First-principles data

According to OFR2, TiRuGe [P6̄m2, hexagonal] has a mean atomic volume of 15 A^3/atom.